Relaxed structures from a DFT study of K on Al's site in GaAlAs2 (P-4m2)

They can include metastable forms and reference structures, such as a clean host or a free molecule. Learned potentials proposed many of the starting structures, and made any amorphous part.

A periodic cell (Al23As48Ga24K, charge +1, atomic moments summing to 1.6 μB), relaxed in r2SCAN:
96
Lattice="8.0284 0 -11.3381 4.0142 12.0426 -5.6691 8.0284 4.0142 11.3381" pbc="T T T"
Al 10.054 10.032 -14.168
As 10.018 8.029 -12.758
As 10.004 12.054 -12.776
As 13.996 11.564 -12.439
Ga 8.028 0.077 -11.285
Ga 8.027 3.948 -11.277
Ga 12.02 8.025 -11.346
Ga 11.921 12.018 -11.275
As 8.016 6.02 -9.926
As 12.041 6.02 -9.919
As 8.007 10.039 -9.925
As 12.023 9.996 -9.881
As 16.046 14.065 -9.92
As 8.156 2.012 -9.821
Al 6.089 2.007 -8.555
Al 10.013 6.154 -8.551
Al 6.025 6.034 -8.5
Al 10.01 10.041 -8.521
Al 14.046 10.033 -8.49
K 10.719 2.074 -8.006
As 5.994 4.009 -7.111
As 6.013 8.039 -7.089
As 14.04 8.027 -7.085
As 10.033 8.096 -7.062
As 5.989 12.042 -7.106
As 10.087 12.037 -7.141
As 14.055 12.049 -7.098
As 9.978 4.575 -6.72
Ga 8.035 11.958 -5.789
Ga 8.011 8.041 -5.674
Ga 12.05 8.069 -5.654
Ga 16.058 12.049 -5.667
Ga 12.06 12.05 -5.675
Ga 7.898 4.053 -5.594
Ga 12.092 4.107 -5.561
As 4.014 2.009 -4.254
As 3.994 6.036 -4.259
As 16.048 10.045 -4.251
As 4.01 10.056 -4.26
As 12.133 14.07 -4.267
As 16.089 14.062 -4.253
As 8.028 2.013 -4.241
As 8.01 6.079 -4.202
As 12.082 6.109 -4.172
As 8.029 10.047 -4.248
As 12.046 10.068 -4.231
Al 6.004 9.922 -2.878
Al 6.013 2.015 -2.847
Al 10.033 2.02 -2.825
Al 5.993 6.035 -2.846
Al 10.038 6.043 -2.814
Al 14.091 6.047 -2.779
Al 10.034 10.035 -2.836
Al 14.058 10.042 -2.821
Al 18.048 10.04 -2.84
Al 10.162 14.057 -2.847
Al 14.106 14.056 -2.826
As 6.06 4.036 -1.462
As 1.967 4.018 -1.436
As 10.051 4.03 -1.423
As 14.068 4.019 -1.409
As 6.016 7.979 -1.387
As 10.037 8.046 -1.405
As 14.066 8.054 -1.39
As 10.015 12.05 -1.434
As 14.035 12.053 -1.422
Ga 4.008 4.098 -0.11
Ga 8.047 4.037 -0.01
Ga 12.063 4.032 0.004
Ga 8.037 8.013 0.012
Ga 12.054 8.029 0.013
Ga 12.031 12.048 0.002
Ga 16.036 12.042 -0.004
Ga 8.076 11.989 0.086
As 4.484 2.005 1.019
As 8.034 6.018 1.438
As 12.055 6.03 1.434
As 12.048 10.045 1.423
As 12.024 14.059 1.412
As 8.053 9.986 1.48
Al 6.018 6.03 2.83
Al 10.049 6.024 2.841
Al 10.036 14.061 2.841
Al 14.029 14.051 2.824
Al 10.07 10.027 2.865
As 5.992 4.023 4.24
As 10.018 4.02 4.248
As 10.027 12.049 4.246
As 10.029 8.023 4.262
Ga 8.013 4.023 5.669
Ga 12.02 4.016 5.663
Ga 8.02 8.033 5.674
Ga 12.033 8.031 5.67
Ga 12.03 12.059 5.663
As 8.027 6.03 7.093
Al 10.04 6.02 8.494

A periodic cell (Al11As24Ga12K, charge +1, atomic moments summing to 1.6 μB), relaxed in r2SCAN:
48
Lattice="-4.0142 -8.0284 -5.6691 4.0142 -8.0284 5.6691 -8.0284 4.0142 5.6691" pbc="T T T"
Al -2.026 -10.148 -2.858
Al -5.958 -6.073 -2.95
As -6.028 -4.076 -1.53
As -2.035 -12.118 -1.409
As -6.089 -8.022 -1.448
As -2.081 -3.647 -1.169
As -2.124 -8.546 -1.05
Ga -8.052 -4.108 -0.151
Ga -0.027 -16.001 0.027
Ga -0.036 -12.145 0.037
Ga -4.146 -4.018 0.027
Ga 0.012 -3.958 0.04
Ga -4.203 -8.07 0.093
Ga 0.004 -8.107 0.087
As -7.469 -1.993 0.911
As -0.014 -10.121 1.45
As -8.067 -6.008 1.399
As -4.064 -6.024 1.425
As -0.027 -6.013 1.376
As -3.949 -1.975 1.396
As 0.002 -1.963 1.44
As 0.13 -14.078 1.487
As -4.092 -10.102 1.462
Al -6.092 -10.059 2.842
Al -2.044 -10.046 2.813
Al -6.074 -6.028 2.822
Al -2.018 -5.982 2.779
Al 1.977 -6.04 2.8
Al -5.907 -1.994 2.816
Al -1.982 -2.014 2.852
K -9.275 -2.154 3.179
As -1.984 -7.993 4.141
As -6.096 -12.071 4.217
As -6.095 -8.034 4.216
As 2.006 -8.01 4.236
As -6.096 -4.013 4.213
As -2.045 -4.019 4.231
As -6.076 0.014 4.205
Ga -4.029 -7.925 5.505
Ga -0.015 -8.01 5.618
Ga -4.065 -3.999 5.637
Ga -4.072 0.001 5.647
Ga -0.042 -4.042 5.659
As -4.037 -6.023 7.042
As -0.01 -6.043 7.069
As -4.058 -2.005 7.059
Al -6.031 -5.965 8.461
Al -2.026 -6.023 8.453

A periodic cell (Al23As48Ga24K, charge +1, atomic moments summing to 1.6 μB), relaxed in r2SCAN:
96
Lattice="8.0284 0 -11.3381 4.0142 12.0426 -5.6691 8.0284 4.0142 11.3381" pbc="T T T"
Al 10.057 10.018 -14.168
As 10.018 8.014 -12.76
As 10.002 12.043 -12.778
As 13.993 11.511 -12.405
Ga 12.023 8.006 -11.353
Ga 8.028 0.062 -11.286
Ga 8.023 3.935 -11.284
Ga 11.913 12.005 -11.27
As 8.012 6.005 -9.932
As 12.04 6.008 -9.925
As 8.007 10.022 -9.926
As 12.024 9.975 -9.883
As 16.047 14.043 -9.917
As 8.144 2.003 -9.828
Al 6.082 1.997 -8.557
Al 10.01 6.118 -8.557
Al 6.023 6.019 -8.505
Al 10.011 10.008 -8.523
Al 14.046 10.01 -8.489
Al 14.044 14.043 -8.497
K 10.733 1.956 -8.068
As 5.993 3.998 -7.113
As 6.01 8.024 -7.094
As 14.042 8.006 -7.083
As 10.031 8.061 -7.066
As 5.991 12.034 -7.106
As 10.093 12.008 -7.147
As 14.055 12.03 -7.101
As 9.98 4.481 -6.777
Ga 8.042 11.948 -5.795
Ga 8.009 8.03 -5.682
Ga 12.046 8.036 -5.66
Ga 12.062 12.022 -5.677
Ga 16.059 12.034 -5.67
Ga 7.905 4.042 -5.609
Ga 12.087 4.065 -5.587
As 4.018 1.993 -4.252
As 3.998 6.021 -4.26
As 4.012 10.039 -4.26
As 8.03 10.037 -4.251
As 16.045 10.031 -4.253
As 12.146 14.046 -4.275
As 16.094 14.047 -4.256
As 8.026 2.003 -4.245
As 8.018 6.066 -4.217
As 12.073 6.07 -4.191
As 12.042 10.038 -4.237
Al 6.004 6.012 -2.859
Al 6.006 9.901 -2.877
Al 10.178 14.044 -2.852
Al 6.016 1.992 -2.847
Al 10.039 6.022 -2.822
Al 14.08 6.024 -2.791
Al 10.032 10.017 -2.838
Al 14.052 10.024 -2.827
Al 18.049 10.027 -2.846
Al 14.113 14.037 -2.83
As 6.067 4.018 -1.469
As 1.966 4.008 -1.439
As 10.053 4.013 -1.426
As 14.067 4.003 -1.411
As 6.019 7.953 -1.395
As 10.039 8.025 -1.412
As 14.062 8.033 -1.401
As 10.011 12.035 -1.44
As 14.034 12.034 -1.425
Ga 4.012 4.095 -0.121
Ga 8.052 4.019 -0.011
Ga 12.063 4.019 0.002
Ga 8.038 7.994 0.006
Ga 12.055 8.015 0.007
Ga 12.029 12.035 -0.002
Ga 16.035 12.026 -0.006
Ga 16.036 16.043 -0.006
Ga 8.08 11.965 0.095
As 4.525 2.003 0.991
As 8.036 6.002 1.433
As 12.051 6.018 1.43
As 12.047 10.031 1.419
As 12.029 14.044 1.411
As 8.056 9.96 1.485
Al 6.018 6.015 2.824
Al 10.048 6.006 2.839
Al 10.04 14.043 2.84
Al 14.031 14.039 2.825
Al 10.073 10.006 2.866
As 6.001 4.008 4.233
As 10.021 4.001 4.245
As 10.028 12.032 4.243
As 10.034 8.004 4.263
Ga 8.018 4.009 5.668
Ga 8.024 8.017 5.673
Ga 12.037 8.014 5.672
Ga 12.03 12.044 5.66
As 8.024 6.014 7.093
Al 10.042 6.009 8.492

A periodic cell (Al11As24Ga12K, charge +1, atomic moments summing to 1.6 μB), relaxed in r2SCAN:
48
Lattice="-4.0142 -8.0284 -5.6691 4.0142 -8.0284 5.6691 -8.0284 4.0142 5.6691" pbc="T T T"
Al -6.108 -6.014 -2.868
K -2.573 -6.037 -2.34
As -2.019 -12.053 -1.494
As -5.981 -8.02 -1.461
As -5.986 -4.014 -1.457
As -1.936 -8.571 -1.055
As -1.932 -3.476 -1.069
Ga -7.997 -8.023 -0.046
Ga -7.989 -3.947 0.001
Ga -4.062 -8.103 0.073
Ga -4.055 -3.943 0.064
As -0.411 -14.049 1.026
As -7.967 -6.007 1.349
As 0.034 -10.092 1.43
As -3.969 -6.021 1.38
As 0.024 -6.015 1.393
As -8.124 -2.008 1.438
As 0.042 -1.935 1.446
As -4.032 -10.107 1.456
As -4.035 -1.937 1.457
Al -9.957 -6.061 2.739
Al -6.049 -10.059 2.831
Al -1.989 -10.037 2.816
Al -5.99 -6.028 2.792
Al -1.975 -6.022 2.809
Al -6.106 -1.987 2.777
Al -1.99 -1.997 2.815
As -5.984 -12.061 4.217
As -5.973 -8.031 4.192
As -2.001 -8.027 4.197
As 1.989 -8.006 4.172
As -5.983 -4.007 4.178
As -1.988 -4.008 4.192
As -5.992 0.009 4.206
Ga -8.002 -7.956 5.531
Ga -0.006 -8.028 5.62
Ga -3.988 -4.01 5.612
Ga 0.001 -4.021 5.625
Ga -3.982 -8.1 5.661
Ga -7.874 -4.038 5.712
Ga -7.882 0.045 5.734
As -3.984 -6.03 7.004
As -0.05 -6.026 7.032
As -3.991 -2.008 7.033
Al -5.961 -5.964 8.406
Al -5.984 -2.001 8.44
Al -2.03 -6.017 8.469
Ga -4.005 -4.088 11.205

A periodic cell (Al23As48Ga24K, charge +1, atomic moments summing to 1.6 μB), relaxed in r2SCAN:
96
Lattice="8.0284 0 -11.3381 4.0142 12.0426 -5.6691 8.0284 4.0142 11.3381" pbc="T T T"
As 10.03 8.037 -12.769
As 10.051 12.046 -12.771
Ga 12.018 8.018 -11.334
Ga 11.988 11.971 -11.252
As 7.575 2.016 -10.309
As 8.025 6.039 -9.92
As 12.049 6.009 -9.933
As 8.026 10.05 -9.927
As 16.046 14.043 -9.924
As 12.012 9.981 -9.846
Al 10.05 6.155 -8.556
Al 14.052 10.034 -8.474
Al 9.993 10.079 -8.468
Al 14.048 14.046 -8.497
K 9.392 2.007 -7.99
As 6.036 4.019 -7.1
As 6.016 8.037 -7.094
As 14.047 8.027 -7.073
As 10.021 8.092 -7.062
As 6.05 12.044 -7.103
As 14.041 12.049 -7.082
As 10.019 12.077 -7.08
As 10.083 4.559 -6.737
Ga 4.023 4.008 -5.66
Ga 8.008 8.048 -5.663
Ga 12.045 8.056 -5.657
Ga 16.053 12.047 -5.668
Ga 12.023 12.071 -5.673
Ga 7.97 4.084 -5.576
Ga 12.162 4.058 -5.586
Ga 8.03 12.132 -5.623
As 8.037 2.006 -4.257
As 4.008 6.026 -4.256
As 8.038 10.062 -4.267
As 12.024 10.068 -4.254
As 4.023 2.013 -4.243
As 7.993 6.082 -4.178
As 12.064 6.082 -4.186
As 4.01 10.041 -4.247
As 16.053 10.047 -4.249
As 12.023 14.058 -4.228
As 16.048 14.061 -4.249
Al 6.038 9.909 -2.888
Al 14.031 10.078 -2.866
Al 6.021 2.012 -2.836
Al 5.975 5.99 -2.798
Al 10.033 6.028 -2.807
Al 14.078 6.044 -2.812
Al 10.023 10.038 -2.833
Al 18.056 14.049 -2.846
Al 14.04 14.055 -2.837
As 14.007 3.988 -1.473
As 14.006 8.082 -1.456
As 2.037 4.022 -1.438
As 5.998 3.994 -1.406
As 10.013 4.01 -1.422
As 6.003 7.972 -1.389
As 10.016 8.043 -1.412
As 10.053 12.052 -1.434
As 14.051 12.056 -1.421
As 6.068 11.502 -1.075
Ga 16.053 8.128 -0.105
Ga 4.01 3.94 0.048
Ga 8.006 4.002 0.004
Ga 12.025 4.007 -0.016
Ga 8.023 8.013 0.02
Ga 12.023 8.046 -0.003
Ga 12.05 12.051 -0.003
Ga 16.055 12.06 -0.01
Ga 8.142 11.989 0.079
As 8 6.01 1.429
As 11.958 6.025 1.397
As 12.047 10.044 1.425
As 12.044 14.057 1.417
As 3.886 2.014 1.511
As 8.062 9.985 1.494
Al 5.948 2.009 2.789
Al 6.001 6.027 2.846
Al 9.987 6.018 2.85
Al 13.932 6.024 2.822
Al 14.05 10.048 2.83
Al 10.03 14.018 2.808
Al 14.052 14.056 2.824
Al 10.071 10.013 2.877
As 6.04 4.009 4.237
As 10.042 4.013 4.248
As 10.044 8.014 4.273
As 10.034 12.039 4.253
Ga 12.034 15.972 5.559
Ga 8.037 4.019 5.666
Ga 12.043 4.028 5.666
Ga 8.027 8.031 5.681
Ga 12.04 12.044 5.664
As 8.033 6.025 7.094
Al 10.034 6.022 8.498
Al 10.034 10.041 8.493

A periodic cell (Al11As24Ga12K, charge -2), relaxed in r2SCAN:
48
Lattice="-4.0142 -8.0284 -5.6691 4.0142 -8.0284 5.6691 -8.0284 4.0142 5.6691" pbc="T T T"
Al -5.988 -6.096 -2.915
Al -2.017 -10.003 -2.704
As -5.988 -4.129 -1.494
As -2.058 -12.061 -1.418
As -6.027 -8.016 -1.36
As -2.086 -8.086 -1.289
As -2.064 -3.921 -1.296
Ga -8 -4.084 -0.071
Ga -4.04 -3.958 0.044
Ga -0.073 -3.91 0.035
Ga -0.092 -12.111 0.057
Ga -4.029 -8.057 0.097
Ga -0.1 -8.088 0.058
As -7.04 -2.006 0.711
As -0.019 -14.101 1.403
As 0.006 -5.978 1.37
As -4.051 -10.07 1.512
As -0.015 -10.087 1.476
As -8.066 -6.011 1.477
As -4.038 -5.992 1.459
As -3.892 -1.974 1.508
As 0.061 -1.954 1.489
K -9.328 -1.992 2.498
Al 1.952 -6.011 2.843
Al -1.972 -5.942 2.778
Al -6.064 -10.053 2.889
Al -2.012 -10.057 2.902
Al 1.95 -10.059 2.934
Al -6.04 -6.016 2.865
Al -5.911 -1.987 2.856
Al -1.915 -1.981 2.907
As 1.966 -8.01 4.221
As -1.969 -7.93 4.157
As -6.07 -12.077 4.265
As -6.085 -8.024 4.279
As -6.091 -4.009 4.279
As -2.026 -4.005 4.284
As -6.074 0.016 4.275
Ga -3.989 -7.972 5.593
Ga -0.017 -8.034 5.679
Ga 3.941 -8.007 5.681
Ga -4.068 -4.016 5.695
Ga -0.021 -4.031 5.718
Ga -4.051 0.016 5.699
As -4.084 -6.034 7.12
As -0.046 -6.048 7.115
As -4.051 -2.005 7.118
Al -2.056 -6.034 8.504

A periodic cell (Al11As24Ga12K, charge +2, net moment 2 μB), relaxed in HSE06:
48
Lattice="-4.0142 -8.0284 -5.6691 4.0142 -8.0284 5.6691 -8.0284 4.0142 5.6691" pbc="T T T"
Al -2.031 -10.114 -2.819
Al -6.119 -6.034 -2.83
As -2.03 -12.074 -1.373
As -6.08 -7.979 -1.369
As -2.097 -8.237 -1.273
As -6.054 -3.71 -1.221
As -2.084 -3.605 -1.134
Ga -0.018 -8.012 0.008
Ga -8.414 -4.378 -0.003
Ga -0.124 -15.944 0.129
Ga -0.053 -12.136 0.081
Ga -4.115 -8.023 0.08
Ga -4.054 -3.98 0.173
As -7.231 -2.375 0.564
As -0.013 -10.052 1.383
As -8.086 -6.264 1.424
As 0.003 -5.981 1.376
As 0.033 -1.959 1.437
As -4.043 -10.048 1.463
As -4.04 -6.022 1.478
As -3.833 -1.914 1.456
As 0.013 -14.002 1.659
Al -5.832 -2.16 2.73
K -9.141 -1.741 2.721
Al -6.078 -10.106 2.81
Al -1.988 -9.899 2.784
Al 1.965 -9.941 2.789
Al -6.071 -6.114 2.839
Al 1.983 -5.996 2.82
Al -1.973 -5.887 2.786
Al -1.903 -1.955 2.91
As -1.906 -7.885 4.134
As -6.114 -0.117 4.118
As -6.255 -12.131 4.19
As -6.116 -8.131 4.233
As 1.992 -7.965 4.248
As -6.085 -4.093 4.201
As -2.031 -3.968 4.273
Ga -3.963 -8.097 5.375
Ga -4.069 -4.152 5.635
Ga -4.119 -0.207 5.605
Ga 0.012 -7.971 5.666
Ga -0.028 -4 5.689
Ga -7.989 0.05 5.698
As -4.085 -6.229 7.02
As -0.08 -5.982 7.122
As -4.068 -2.158 7.064
Al -2.12 -6.109 8.451

A periodic cell (Al11As24Ga12K, charge +1, net moment 3 μB), relaxed in HSE06:
48
Lattice="-4.0142 -8.0284 -5.6691 4.0142 -8.0284 5.6691 -8.0284 4.0142 5.6691" pbc="T T T"
Al -5.969 -6.047 -2.952
As -6.069 -8.002 -1.456
As -6.02 -4.056 -1.515
As -2.036 -12.087 -1.427
As -2.085 -8.545 -1.06
As -2.065 -3.498 -1.074
Ga -8.05 -4.109 -0.142
Ga -0.045 -15.978 0.014
Ga -0.046 -12.141 0.019
Ga -4.177 -8.065 0.084
Ga 0.032 -8.096 0.081
Ga -4.155 -3.989 0.062
Ga 0.043 -3.934 0.078
As -7.536 -2.004 0.98
As -0.021 -10.12 1.438
As -8.046 -6.019 1.393
As -4.039 -6.019 1.421
As -0.022 -6.008 1.379
As -3.992 -1.953 1.429
As 0.103 -14.065 1.469
As -4.079 -10.089 1.463
As -0.005 -1.925 1.451
Al -6.08 -10.055 2.848
Al -2.038 -10.034 2.82
Al -10.043 -6.115 2.79
Al -6.054 -6.028 2.819
Al -2.009 -5.983 2.795
Al -5.946 -1.987 2.86
Al -1.997 -2 2.859
K -9.445 -2.013 3.251
As -6.098 -12.066 4.225
As -6.093 -8.029 4.217
As -1.989 -7.995 4.164
As 1.988 -7.985 4.225
As -6.068 -4.021 4.224
As -2.034 -4.011 4.233
As -6.069 0.032 4.227
Ga -4.029 -7.933 5.52
Ga -0.02 -7.998 5.636
Ga -4.043 -4.002 5.647
Ga -4.046 -0.005 5.644
Ga -0.032 -4.029 5.66
As -4.038 -6.024 7.053
As -0.021 -6.025 7.076
As -4.044 -2.005 7.066
Al -6.043 -5.928 8.445
Al -2.033 -6.012 8.464
Al -6.044 -2.002 8.468

A periodic cell (Al11As24Ga12K), relaxed in HSE06:
48
Lattice="-4.0142 -8.0284 -5.6691 4.0142 -8.0284 5.6691 -8.0284 4.0142 5.6691" pbc="T T T"
Al -5.969 -6.014 -2.964
K -1.963 -5.977 -1.819
As -6.022 -8.007 -1.487
As -6.028 -4.033 -1.487
As -2.005 -12.116 -1.43
As -2.017 -8.69 -1.123
As -2.008 -3.279 -1.074
Ga 0.01 -15.962 0.018
Ga -4.1 -8.129 0.028
Ga -8.011 -3.938 -0.027
Ga -4.111 -3.889 0.033
As -7.974 -6.023 1.321
As -3.98 -6.015 1.335
As -0.026 -6.021 1.305
As 0.006 -10.126 1.428
As -8.134 -2.007 1.414
As 0.115 -14.056 1.48
As -4.068 -10.104 1.467
As -4.046 -1.926 1.483
As 0.038 -1.915 1.46
Al -9.96 -6.147 2.704
Al -6.127 -1.987 2.748
Al -6.083 -10.063 2.847
Al -2.009 -10.038 2.818
Al -6.004 -6.049 2.776
Al -1.992 -6.023 2.776
Al -1.989 -1.996 2.821
As -6.039 -12.062 4.239
As -6.025 -8.035 4.208
As -2.006 -8.016 4.184
As 2.008 -7.992 4.247
As -6.032 -4.019 4.159
As -2 -4.018 4.184
As -6.05 0.01 4.192
Ga -4 -8.114 5.631
Ga -0.027 -8.011 5.642
Ga -4.021 -4.012 5.585
Ga -0.019 -4.034 5.645
Ga -4.019 -0.004 5.588
Ga -8.017 -8.138 5.668
Ga -7.965 -4.137 5.677
Ga -7.955 0.136 5.71
As -3.979 -6.028 6.98
As -4.025 -2.012 7.019
As -0.024 -6.021 7.075
Al -5.975 -5.915 8.343
Al -6.039 -2.021 8.408
Al -2.035 -6.002 8.473

A periodic cell (Al11As24Ga12K, charge -1, net moment 1 μB), relaxed in HSE06 with forces of up to 0.11 eV/Å left:
48
Lattice="-4.0142 -8.0284 -5.6691 4.0142 -8.0284 5.6691 -8.0284 4.0142 5.6691" pbc="T T T"
Al -5.948 -6.051 -2.943
Al -2.029 -10.104 -2.781
As -5.945 -4.08 -1.512
As -2.035 -12.103 -1.405
As -6.048 -7.987 -1.407
As -2.011 -4.095 -1.433
As -2.102 -8.509 -0.973
Ga -7.97 -4.038 -0.141
Ga -0.068 -15.978 0.033
Ga -4.042 -12.031 0.031
Ga -8.07 -7.975 0.004
Ga -3.961 -3.943 -0.026
Ga -0.081 -3.909 -0.012
Ga -0.06 -12.109 0.062
Ga 0.003 -8.064 0.14
Ga -4.161 -8.012 0.154
As -7.25 -1.932 0.83
As -8.057 -5.952 1.44
As -4.04 -5.937 1.447
As 0.016 -5.949 1.386
As 0.093 -14.061 1.461
As -4.082 -10.059 1.52
As 0.012 -10.1 1.495
As -3.903 -1.963 1.453
As 0.036 -1.944 1.452
K -9.302 -2.575 2.746
Al 1.977 -6.052 2.844
Al -1.978 -5.939 2.782
Al -5.895 -1.935 2.835
Al 1.994 -10.119 2.933
Al -6.08 -10.042 2.906
Al -2.02 -10.019 2.873
Al -6.047 -5.976 2.851
Al -1.932 -1.973 2.88
As 1.986 -8.056 4.22
As -6.093 -7.988 4.25
As -1.986 -7.926 4.17
As -6.073 -12.063 4.269
As -6.082 -3.964 4.257
As -2.034 -3.985 4.267
As -6.067 0.056 4.257
Ga -4.029 -7.896 5.578
Ga -0.01 -8.007 5.657
Ga -4.056 -3.969 5.691
As -4.067 -5.985 7.107
As -0.016 -6.019 7.096
As -4.04 -1.956 7.106
Al -2.028 -6 8.481

A periodic cell (Al11As24Ga12K, charge -2), relaxed in HSE06:
48
Lattice="-4.0142 -8.0284 -5.6691 4.0142 -8.0284 5.6691 -8.0284 4.0142 5.6691" pbc="T T T"
Al -5.972 -6.11 -2.916
Al -2.026 -10.012 -2.693
As -5.978 -4.143 -1.496
As -2.064 -12.069 -1.406
As -6.03 -8.019 -1.356
As -2.117 -8.1 -1.272
As -2.054 -3.966 -1.338
Ga -7.993 -4.087 -0.082
Ga -4.022 -3.968 0.032
Ga -0.081 -3.908 0.027
Ga -0.098 -12.115 0.071
Ga -4.05 -8.073 0.126
Ga -0.123 -8.092 0.072
As -7.016 -1.998 0.673
As 0.018 -14.095 1.432
As 0.006 -5.976 1.365
As -4.068 -10.08 1.541
As -0.024 -10.091 1.49
As -8.075 -6.002 1.48
As -4.045 -5.991 1.462
As -3.884 -1.98 1.502
As 0.066 -1.946 1.483
K -9.279 -2.081 2.5
Al 1.948 -6.013 2.847
Al -1.973 -5.931 2.779
Al -5.907 -1.984 2.84
Al -6.079 -10.054 2.91
Al -2.023 -10.053 2.926
Al 1.948 -10.066 2.939
Al -6.049 -6.001 2.871
Al -1.909 -1.981 2.906
As 1.966 -8.012 4.224
As -1.977 -7.916 4.161
As -6.073 -12.086 4.272
As -6.097 -8.012 4.283
As -6.11 -3.994 4.289
As -2.035 -3.999 4.291
As -6.076 0.014 4.273
Ga -4.004 -7.961 5.598
Ga -0.021 -8.035 5.677
Ga 3.939 -7.99 5.69
Ga -4.079 -4.009 5.699
Ga -0.029 -4.029 5.731
Ga -4.058 0.022 5.698
As -0.038 -6.051 7.122
As -4.089 -6.027 7.125
As -4.056 -1.995 7.121
Al -2.053 -6.036 8.502

A periodic cell (Al11As24Ga12K, charge -1, net moment 1 μB), relaxed in HSE06:
48
Lattice="-4.0142 -8.0284 -5.6691 4.0142 -8.0284 5.6691 -8.0284 4.0142 5.6691" pbc="T T T"
Al -5.965 -6.125 -2.927
Al -1.991 -9.973 -2.712
As -6.043 -4.153 -1.502
As -2.046 -12.043 -1.417
As -6.031 -8.045 -1.388
As -2.047 -7.968 -1.394
As -2.084 -3.502 -0.968
Ga -8.06 -4.135 -0.062
Ga -3.996 -8.086 0.02
Ga -0.097 -8.111 0.013
Ga -0.082 -12.154 0.051
Ga -4.196 -4.022 0.113
Ga 0.057 -3.962 0.115
As -7.211 -2.076 0.812
As 0.05 -14.122 1.437
As 0.008 -6.039 1.394
As -4.038 -10.079 1.463
As -0.049 -10.102 1.454
As -8.061 -6.057 1.464
As -4.032 -6.064 1.454
As -3.924 -1.984 1.503
As 0.066 -1.953 1.495
K -9.351 -1.47 2.739
Al -6.043 -10.077 2.849
Al 1.949 -9.966 2.835
Al -1.98 -5.965 2.796
Al 1.979 -5.997 2.841
Al -2.037 -10.083 2.892
Al -6.04 -6.066 2.854
Al -5.944 -2.047 2.857
Al -1.929 -2.015 2.894
As -1.979 -7.971 4.15
As -6.076 -12.097 4.229
As -6.053 -0.015 4.245
As -6.088 -8.075 4.258
As 1.971 -7.993 4.251
As -6.079 -4.061 4.265
As -2.025 -4.025 4.285
Ga -3.996 -8.031 5.551
Ga -0.044 -8.047 5.674
Ga 3.973 -8.011 5.678
Ga -4.065 -4.053 5.679
Ga -0.016 -4.053 5.706
Ga -4.034 -0.026 5.689
As -4.061 -6.091 7.093
As -0.024 -6.066 7.11
As -4.038 -2.042 7.099
Al -2.041 -6.055 8.489

A periodic cell (Al11As24Ga12K, net moment 2 μB), relaxed in HSE06 with forces of up to 0.10 eV/Å left:
48
Lattice="-4.0142 -8.0284 -5.6691 4.0142 -8.0284 5.6691 -8.0284 4.0142 5.6691" pbc="T T T"
Al -5.982 -6.024 -2.986
K -1.93 -6.013 -1.987
As -2.009 -12.094 -1.466
As -6.03 -7.999 -1.489
As -6.033 -4.049 -1.512
As -2.014 -8.707 -1.01
As -2.013 -3.323 -1.007
Ga -0.021 -15.962 -0.011
Ga -0.01 -12.149 -0.015
Ga -8.008 -3.947 -0.044
Ga -4.146 -3.937 0.043
Ga -4.139 -8.103 0.064
As -7.992 -6.004 1.333
As -0.006 -6.011 1.344
As 0.085 -14.059 1.442
As 0.014 -10.131 1.425
As -4.003 -6.015 1.372
As -8.077 -2.002 1.369
As 0.038 -1.906 1.444
As -4.068 -10.108 1.461
As -4.014 -1.936 1.453
Al -9.977 -6.129 2.738
Al -6.095 -1.986 2.728
Al -6.078 -10.066 2.85
Al -2.007 -10.036 2.814
Al -6.027 -6.047 2.795
Al -1.992 -6.015 2.785
Al -1.98 -1.998 2.82
As -6.044 -12.061 4.242
As -6.034 -8.037 4.213
As -2.002 -8.01 4.177
As 2.001 -7.968 4.199
As -6.021 -4.006 4.163
As -2.003 -4.014 4.195
As -6.037 0.002 4.183
Ga -3.999 -8.094 5.618
Ga -0.012 -8.006 5.62
Ga -4.019 -4.022 5.606
Ga -0.005 -4.04 5.634
Ga -4.02 0.003 5.603
Ga -7.919 -4.097 5.715
Ga -7.924 0.102 5.728
As -4.007 -6.044 7.003
As -4.016 -2.01 7.021
As -0.043 -6.027 7.066
Al -5.991 -5.902 8.402
Al -6.017 -2.002 8.429
Al -2.047 -5.999 8.47

A periodic cell (Al11As24Ga12K, charge +2), relaxed in HSE06 with forces of up to 0.14 eV/Å left:
48
Lattice="-4.0142 -8.0284 -5.6691 4.0142 -8.0284 5.6691 -8.0284 4.0142 5.6691" pbc="T T T"
Al -2.053 -10.119 -2.853
Al -6.065 -6.013 -2.877
As -2.046 -12.08 -1.356
As -6.074 -7.945 -1.382
As -2.071 -3.916 -1.37
As -6.038 -3.697 -1.201
As -2.107 -8.491 -1.049
Ga -8.345 -4.324 -0.065
Ga -0.058 -3.934 -0.045
Ga -0.12 -15.907 0.118
Ga -0.054 -12.143 0.075
Ga -4.161 -8 0.13
Ga 0.004 -8.046 0.082
Ga -3.942 -3.919 0.094
As -7.23 -2.291 0.581
As -0.012 -10.102 1.437
As -8.078 -6.19 1.424
As -0.002 -5.95 1.36
As -3.828 -1.895 1.45
As 0.013 -1.946 1.412
As -4.076 -10.057 1.498
As -4.042 -5.957 1.462
As 0.091 -13.983 1.669
Al -5.83 -2.086 2.727
Al -6.109 -10.069 2.839
Al 1.99 -10.031 2.832
Al -2.009 -9.897 2.802
Al -6.063 -6.065 2.837
Al 1.97 -6.007 2.797
Al -1.977 -5.873 2.774
K -9.139 -2.321 2.823
Al -1.903 -1.928 2.902
As -1.917 -7.863 4.135
As -6.127 -0.066 4.136
As -6.247 -12.114 4.194
As -6.12 -8.077 4.235
As 2.003 -7.988 4.24
As -6.106 -4.042 4.203
As -2.047 -3.947 4.263
Ga -3.974 -8.047 5.401
Ga 0.018 -7.958 5.65
Ga -4.081 -4.094 5.637
Ga -4.126 -0.135 5.597
Ga -0.058 -3.985 5.691
As -4.089 -6.163 7.009
As -0.067 -5.971 7.124
As -4.072 -2.093 7.058
Al -2.119 -6.081 8.435
